DFT results

* Be3ZnSTeSe2 [Cm], (010) surface, 15.2 Å film: MACE-MPA-0 (machine-learned potential) surface energy γ 0.52 J/m2
* Ta3NbSe8 [P-6m2], I_Se defect (site 3 of 4), 4.17% I doping: PBE+D3(BJ) electronic density of states near the Fermi level (within about 0.4 eV) 0.522 states/eV per atom